Calculated properties

formula & symmetry & functional & result \\
\hline
ordered MgS$_{0.6}$Se$_{0.4}$ & R3m, #160 & PBE & calculated density 2.542 g cm⁻³; avg. NN distance r$_{NN}$ 2.490 Å; cell length a 4.111 Å; length of lattice vector c 50.29 Å; Mg-site bond length averaged over the 4 nearest neighbours 2.517 Å \\
C$_2$Si$_3$ & Imm2, #44 & r2SCAN & calculated density 3.029 g cm⁻³; avg. NN distance r$_{NN}$ 1.939 Å; cell length a 2.998 Å; b-axis lattice constant 3.107 Å; length of lattice vector c 25.49 Å; C-site bond length averaged over the 4 nearest neighbours 1.851 Å \\